Task: estimate the RPBE on rescaled r2SCAN geometries result for an unsupported (0001) film with a thickness of 3.03 nm, made of hexagonal TaN (space group P-6m2) (21 atomic layers, symmetric Ta termination) (remark: not checked against measurements).
Answer: energy ΔE above the bulk crystal at T = 0 K with Ta metal as the reservoir for atoms in excess of stoichiometry 0.134 eV/atom and surface energy per nominal area at 0 K (excess atoms referenced to Ta metal) 2.96 J m-2